With PBEsol, we obtain for ordered ZnS0.5Se0.5 (P-4m2) ((001) plane strained biaxially by +1.5%) a strain along the (001) plane normal of -1.836 %.
Calculations on ordered Mg0.5Zn0.5Te (P-4m2) ((001) plane strained biaxially by -3%) with PBEsol yield a strain along the (001) plane normal of 3.452 %.
With PBEsol, we obtain for GaBP2 (P-4m2) (+3% biaxial strain in the (001) plane) a strain along the (001) plane normal of -1.955 %.
Calculations on zinc-blende ZnS (F-43m) (-3% biaxial strain in the (001) plane) with PBEsol (remark: doubtful) yield a strain along the (001) plane normal of 3.599 %.
Calculations on NiSi3P4 (I-42m) ((001) plane strained biaxially by +2%) with r2SCAN yield a strain along the (001) plane normal of -1.774 %.
With PBEsol, we obtain for ordered ZnS0.5Te0.5 (P-4m2) ((001) plane strained biaxially by +1.5%) a strain along the (001) plane normal of -1.816 %.
With PBEsol, we obtain for ZnTe ((001) plane strained biaxially by -1%) (remark: doubtful) a strain along the (001) plane normal of 1.154 %.
Calculations on ScAlN2 (P-4m2) (-0.8% biaxial strain in the (001) plane) with PBEsol yield a strain along the (001) plane normal of 0.985 %.
With PBEsol, we obtain for ordered Sc0.5In0.5N (P-4m2) ((001) plane strained biaxially by +0.5%) a strain along the (001) plane normal of -0.749 %.
With PBEsol, we obtain for HP3-SiS2 ((001) plane strained biaxially by -3%) a strain along the (001) plane normal of 3.417 %.
With PBEsol, we obtain for ordered Ga0.5Al0.5Sb (P-4m2) ((001) plane strained biaxially by +1.5%) a strain along the (001) plane normal of -1.469 %.
Calculations on AlB2N2P (I-4m2) ((001) plane strained biaxially by +1.2%) with PBEsol yield a strain along the (001) plane normal of -0.830 %.
With r2SCAN, we obtain for CsBr2F (P4/mmm) (+2% biaxial strain in the (001) plane) a strain along the (001) plane normal of -0.303 %.
Calculations on rutile-type IrO2 ((001) plane strained biaxially by -1.2%) with PBEsol yield a strain along the (001) plane normal of 0.769 %.
With r2SCAN, we obtain for InAl2NAs2 (I-4m2) ((001) plane strained biaxially by +1%) a strain along the (001) plane normal of -1.286 %.
With PBEsol, we obtain for Zr2Ag (I4/mmm) (+1.5% biaxial strain in the (001) plane) a strain along the (001) plane normal of -2.179 %.
With PBEsol, we obtain for Al2AsSb (P-4m2) (+1% biaxial strain in the (001) plane) a strain along the (001) plane normal of -1.010 %.
Calculations on MoSi2-type Ti2Pd (I4/mmm) (+0.75% biaxial strain in the (001) plane) with PBEsol yield a strain along the (001) plane normal of -0.928 %.
With r2SCAN, we obtain for Ge2SiC (P-4m2) (+3% biaxial strain in the (001) plane) a strain along the (001) plane normal of -1.856 %.
With PBEsol, we obtain for LaIrSi3 (I4mm) ((001) plane strained biaxially by +2%) a strain along the (001) plane normal of -1.542 %.
Calculations on rutile SnO2 ((001) plane strained biaxially by -1.6%) with PBEsol yield a strain along the (001) plane normal of 1.214 %.
Calculations on GaBAs2 (P-4m2) ((001) plane strained biaxially by -1%) with PBEsol yield a strain along the (001) plane normal of 0.685 %.
Calculations on tetragonal ZrO2 ((001) plane strained biaxially by +1%) with PBEsol yield a strain along the (001) plane normal of -0.398 %.
With PBEsol, we obtain for AlBAs2 (P-4m2) ((001) plane strained biaxially by -1%) a strain along the (001) plane normal of 0.654 %.